Simulation summary

Within PBEsol+SOC, Cr1 F6 Tl1 [No. 148] is found to have a magnetic moment of 0.12 μB per atom. Within DFT (PBEsol), BaMn2As2 (barium manganese arsenide) [No. 139] (-1% equibiaxial strain in (100)) is found to have a magnetic moment of 0.00 μB per atom. Au1 Cr2 Se4 [No. 227] (parallel (FM) spin order) was studied in r2SCAN meta-GGA, where its magnetic moment equals 0.78 μB per atom. Within DFT (PBEsol), Al1 Co2 Ga1 Pd2 Ti2 [No. 115] is found to have a magnetic moment of 0.13 μB per atom.